First-principles data

potassium lanthanum tin oxide (KLaSn2O6) (P4/mmm), uniaxially strained by -2.4% along [100]
functional: vdW-DF-cx
electron effective mass: 0.18 m0

HfTi2Pt4Sb4 (Aem2)
functional: r²SCAN
volume per atom: 22 Å3/atom

KTlBiH (P3m1)
functional: vdW-DF3-opt1
computed band gap Eg: 0.0 eV

YAlB2O6 (R-3)
functional: MACE-MPA-0+D3(BJ) (machine-learned potential)
G_Hill: 81.18 GPa
Young's modulus (Voigt–Reuss–Hill average): 210.7 GPa
second-order elastic constant C11: 369.6 GPa
second-order elastic constant C12: 129.2 GPa
second-order elastic constant C13: 101.2 GPa
second-order elastic constant C33: 219.3 GPa

Ir3Co4Rh (P4mm), at 4.5 GPa
functional: GGA-PBEsol
computed band gap Eg: 0.0 eV

hafnium zirconium tin sulfide (HfZrSn2S8) (C2/m)
functional: r²SCAN
computed minimum direct band gap: 0.748 eV

intermetallic Ti4CdAu (Pmmn)
functional: GGA-PBEsol
DOS within ~0.4 eV of EF: 0.928 states/eV per atom
G_Hill: 43.13 GPa
Young's modulus (Voigt–Reuss–Hill average): 116.2 GPa
polycrystalline Poisson's ratio ν (Hill average): 0.347
longitudinal wave velocity of the polycrystalline aggregate: 4.746 km/s
transverse wave speed cT in a polycrystalline solid: 2.300 km/s

intermetallic RhPtAg2Al4 (P4mm)
functional: GGA-PBEsol
ΔHf: -0.5 eV/atom

intermetallic SrCu4Sn2 (I4/mcm), ε_biax = +1.2% in the (001) plane
functional: GGA-PBEsol
DOS within ~0.4 eV of EF: 0.298 states/eV per atom
direction-averaged in-plane stress σip (positive for tension): 1.601 GPa

ruthenium cobalt silicide (Ru6CoSi7) (P4/mmm)
functional: r²SCAN
second-order elastic constant C33: 526.4 GPa
second-order elastic constant C44: 67.98 GPa
polycrystalline Poisson's ratio ν (Hill average): 0.334
longitudinal wave velocity of the polycrystalline aggregate: 6.975 km/s
transverse wave speed cT in a polycrystalline solid: 3.482 km/s
θD from the mean sound velocity: 506.7 K

GeSi7Sn6 (Imm2)
functional: MACE-MPA-0 (machine-learned potential)
ΔHf: 0.1 eV/atom

sodium terbium telluride (NaTbTe2) (R-3m)
functional: HSE
net magnetic moment μ: 1.5 μ_B/atom

HgPbSSe (P3m1)
functional: PET-OMat-S (machine-learned potential)
lowest q = 0 optical phonon frequency ν_opt (minus sign if imaginary): 15.49 1/cm

intermetallic V6MoFe (P4/mmm)
functional: HSE
DOS within ~0.2 eV of EF: 0.654 states/eV per atom

Sr3Ga3Ge2TaO14 (P321), +1% biaxial strain in the (0001) plane
functional: r²SCAN+D3(BJ)
energy difference ΔE with respect to the unstrained lattice: 1.375 meV atom⁻¹
direction-averaged in-plane stress σip (positive for tension): 1.607 GPa

lithium cobalt chloride (LiCoCl3) (Cmc21), AFM stacking of FM (001) layers
functional: r²SCAN+D3(BJ)
net magnetic moment μ: 0.0 μ_B/atom